First-principles data

| compound | method | remark | result |
|---|---|---|---|
| Br on Se's site in free-standing monolayer 2H-MoSe2 | r²SCAN+rVV10 | a lower bound, as the guest's own compounds aren't counted; not checked against measurements | formation energy when neutral (Mo-rich, with Br from solid Br) 0.37 eV; formation energy when neutral (Se-rich, with Br from solid Br) 1.39 eV |
| Cl on Se's site in free-standing monolayer WSe2 (2H) under 2% biaxial tension | r²SCAN+rVV10 | depends on the cell's size; a carrier spreads over the cell; a lower bound, as the guest's own compounds aren't counted; not checked against measurements | formation energy when neutral (W-rich, with Cl from Cl2 gas) 0.22 eV; formation energy when neutral (Se-rich, with Cl from Cl2 gas) 1.02 eV |
| Ti_W–V_S complex in free-standing monolayer 2H-WS2 | HSE06 | a lower bound, as the guest's own compounds aren't counted; not checked against measurements | formation energy when neutral (W-rich, with Ti from hcp Ti) 1.17 eV; formation energy when neutral (S-rich, with Ti from hcp Ti) -0.20 eV |
| Ti_Mo–V_S complex in free-standing monolayer 2H-MoS2 | rev-vdW-DF2 | a lower bound, as the guest's own compounds aren't counted; not checked against measurements | formation energy when neutral (Mo-rich, with Ti from hcp Ti) 1.03 eV; formation energy when neutral (S-rich, with Ti from hcp Ti) -0.31 eV |
| N substituting for Te beside an empty Te site in the other Te sublayer of an unsupported 2H-MoTe2 monolayer | HSE06 | a lower bound, as the guest's own compounds aren't counted; not checked against measurements | formation energy when neutral (Mo-rich, with N from N2 gas) 1.42 eV; formation energy when neutral (Te-rich, with N from N2 gas) 2.42 eV |